r2SCAN on HSE06 geometries gives an oxygen interstitial paired with a carbon-on-silicon substitution in α-quartz silicon dioxide (charge +1, spin 1/2, about C1 symmetry, nucleus: O with 1 O at 1.33 Å and 1 Si at 1.71 Å, 1.33 Å from the atom with the most spin) an electric quadrupole interaction constant eQV_zz/h of O-17 of -12.7 MHz and a local spin population from Voronoi analysis of 0.267 electrons. r²SCAN gives an O atom (bonded to 3 In and 1 Ga; to 2 In and 1 Ga without the defect; 2.70 Å from the defect) at interstitial H (charge -1; as H on metal; nearest metals Zn at 1.7 Å, In at 1.9 Å, In at 3.4 Å, Zn at 3.5 Å and Ga at 3.5 Å) in reduced-density amorphous InGaZnO4 (ρ = 4.75 g cm⁻³) (remark: not checked against measurements; a learned potential made the glass; usually not the lowest form at this charge; includes a lasting rearrangement of the glass; without the cell's charged background, about 0.2 eV higher per unit of positive charge; with the core hole its sign may differ) an initial-state contribution to the O 1s binding energy shift from the average over O atoms in the defect-free film of -0.34 eV and a change in the atom's initial-state O 1s binding energy on introducing the defect of -0.43 eV.